Simulation summary

With ωB97X-D3(BJ), we obtain for the transition state of the gas-phase ligand exchange CoCp2 + AlH3 → CoHCp + AlH2Cp (doublet path, step 1 of 2) a d(Co–C) for the bond broken by the reaction of 2.08 Å, a Co-C Mayer bond order (bond broken by the reaction) of 1.47, a d(Al–H) for the bond broken by the reaction of 1.61 Å, an Al-H Mayer bond order (bond broken by the reaction) of 0.83, a cobalt–hydrogen distance for the bond that the reaction forms of 2.36 Å and a Co–H Mayer BO (bond made in the reaction) of 0.13.
Calculations on the gas-phase ligand exchange CoCp(CO)2 + AlH3 → CoH(CO)2 + AlH2Cp with ωB97X-D3(BJ) yield a d(Co-C) for the reacting bond of reactant 1 of 2.06 Å, a Mayer bond order in reactant 1 of the Co–C bond involved in the reaction of 2.08, a first reactant's Hirshfeld charge on cobalt of 0.00 e, a length of the reacting Al–H bond in the second reactant of 1.59 Å, a Mayer bond order of the reacting Al-H bond in the second reactant of 0.95 and a Hirshfeld charge on Al in the second reactant of 0.49 e.
Calculations on the gas-phase ligand exchange Co(CH2CHCH2)(CO)3 + SiH2Cl2 → CoH(CO)3 + SiHCl2CH2CHCH2 with ωB97X-D3(BJ) yield a d(Co-C) for the reacting bond of reactant 1 of 1.99 Å, a Mayer bond order in reactant 1 of the Co–C bond involved in the reaction of 1.93, a first reactant's Hirshfeld charge on cobalt of -0.02 e, a length of the reacting Si–H bond in the second reactant of 1.47 Å, a Mayer bond order of the reacting Si-H bond in the second reactant of 0.94 and a Hirshfeld charge on Si in the second reactant of 0.35 e.
Calculations on the product complex of the gas-phase ligand exchange Co(CH2CHCH2)(CO)3 + SiH2Cl2 → CoH(CO)3 + SiHCl2CH2CHCH2 (singlet) with ωB97X-D3(BJ) yield a d(Co–C) for the bond broken by the reaction of 2.06 Å, a Co-C Mayer bond order (bond broken by the reaction) of 1.21, a d(Si–H) for the bond broken by the reaction of 4.60 Å, a Si-H Mayer bond order (bond broken by the reaction) of 0.00, a cobalt–hydrogen distance for the bond that the reaction forms of 1.47 Å and a Co–H Mayer BO (bond made in the reaction) of 0.76.